When the reaction SiMe3(NMe2) → SiMe3* + NMe2* (dissociative adsorption) on Cu<sub>2</sub>O(111) clean surface (1.24 nm² slab cell) is calculated with r2SCAN+rVV10 (remark: the reference surface relaxed to a lower form), the Si-O distance at the transition state (a bond that the reaction forms) is 1.88 Å, the N-Cu distance at the transition state (a bond that the reaction forms) is 1.92 Å, the Si-N distance at the transition state (a bond that the reaction breaks) is 2.14 Å and the lower bound on the transition state's imaginary frequency is 45 cm-1.

When Ru_i in amorphous Al<sub>2</sub>SiO<sub>5</sub> (charge state q = 0, arithmetic mean over cells) is calculated with r2SCAN+rVV10 on r2SCAN geometries (remark: not checked against measurements; a learned potential made the glass; an electronic state is unsure), the barrier to migrate 10 Å from its lowest site is 2.92 eV.

We ran ωB97M(2)//PBE0-D3(BJ) on the gas-phase reaction Ni(Me-amd)2 → Ni(CH3NC(CH3)NCH2) + HMe-amd (HMe-amd: N,N'-dimethylacetamidine, Me-amd: N,N'-dimethylacetamidinate) (remark: the same calculation in ωB97M-V missed its lab check on main-group barriers; the saddle lies below the separated products; a bond opens before this saddle, over an unknown barrier) and found that its activation enthalpy at 298 K (one step) is 191.3 kJ/mol.

We ran r²SCAN on cation-deficient rocksalt ZnO with 4.17% Sc and 2.08% compensating vacancies on the cation sublattice (no applied stress, one SQS realization with cell contents Zn<sub>45</sub>Sc<sub>2</sub>O<sub>48</sub>) (remark: the same calculation in HSE06 missed its lab check) and found that its theoretical band gap (counting any defect levels) is 1.62 eV.

When the reaction [C4H9N]H* + Ru(EtCp)2 → [C4H9N]Ru(EtCp)* + EtCpH (Ru(EtCp)2 = bis(ethylcyclopentadienyl)ruthenium) at a full inhibitor layer of butylamine (bound by BuNH2 → C4H10N* + ½ H2; 2.5 per nm²) on clean Ru(0001) surface (lateral cell area: 1.57 nm²) is calculated with rev-vdW-DF2//r2SCAN+rVV10 (remark: not checked against measurements; the separated products may be too high), the reaction energy (from the separated reactants to the separated products) is 2.38 eV.

We ran B2GP-PLYP-D3(BJ)//ωB97X-D3(BJ) on dissociative electron ionisation of an isolated Mo(O)H<sub>2</sub> molecule giving neutral Mo(O)H, H⁺ and 2 outgoing electrons (remark: not checked against measurements) and found that its thermochemical threshold energy at 0 K is 16.50 eV.

When gallium(III) arsenide (GaAs) (F-43m, no. 216) (at a fixed hydrostatic pressure of −2 GPa) is calculated with PBEsol, the lattice constant a is 5.720 Å. Measurements on GaAs (zincblende, F-43m) at ambient pressure find a = 5.653 Å (300 K).

We ran DLPNO-CCSD(T)/CBS//B3LYP-D4 plus ωB97M-V/SMD solvation on aqueous Si-O scission with HF<sub>2</sub>⁻ as the etching species (Si(OH)<sub>3</sub>-OSiH<sub>3</sub> cluster for SiO<sub>2</sub>) (1 M etchant, 2 more waters treated explicitly, associative channel) (remark: this method missed its lab check) and found that its Gibbs energy of the reactant complex relative to the separated reactants (25 °C) is 3.6 kJ/mol, its Gibbs energy of the first transition state relative to the separated reactants (Si-F forms, 25 °C) is 41.3 kJ/mol, its Gibbs energy of the first intermediate relative to the separated reactants (adduct, 25 °C) is 27.8 kJ/mol, its Gibbs energy of the second transition state relative to the separated reactants (H transfer, 25 °C) is 37.1 kJ/mol, its Gibbs energy of the second intermediate relative to the separated reactants (adduct, 25 °C) is 36.7 kJ/mol and its Gibbs energy of the third transition state relative to the separated reactants (Si-O breaks, 25 °C) is 44.4 kJ/mol.

When the gas-phase dissociative electron attachment e⁻ + EtCOOH → CH3CH2CO + OH⁻ (parent molecule: propionic acid) is calculated with CCSD(T)//ωB97X-D3(BJ) (remark: not checked against measurements), the thermochemical threshold energy at 0 K is 2.85 eV.

We ran scalar-relativistic r2SCAN on an isolated pair of neutral He and Li atoms (lowest electronic state found, spin-unrestricted) and found that its net number of unpaired spins (0.05 Å apart) is 1, its net number of unpaired spins (0.07 Å apart) is 1, its net number of unpaired spins (0.1 Å apart) is 1, its net number of unpaired spins (0.125 Å apart) is 1, its net number of unpaired spins (0.15 Å apart) is 1 and its net number of unpaired spins (0.2 Å apart) is 1.

When Mg on Al's site at the I1 stacking fault on (0001) in AlN (P63mc) (charge -1) is calculated with HSE06 on r2SCAN geometries (remark: not checked against measurements), the segregation energy (on the site nearest the fault plane, negative if bound, from the side of the polar fault on which the guest's energy is lower) is 0.204 eV and the segregation energy (on the lowest site near the fault, negative if bound, from the side of the polar fault on which the guest's energy is lower) is 0.002 eV.

We ran scalar-relativistic MP2 on an isolated system of one neutral gallium atom and one neutral indium atom (head-on impact, CM-frame energies, lowest electronic state obtained) (remark: not checked against measurements) and found that its distance of closest approach (at 1 eV) is 1.975 Å, its distance of closest approach (at 3 eV) is 1.843 Å, its distance of closest approach (at 10 eV) is 1.621 Å, its distance of closest approach (at 30 eV) is 1.378 Å, its distance of closest approach (at 100 eV) is 1.114 Å and its distance of closest approach (at 300 eV) is 0.883 Å.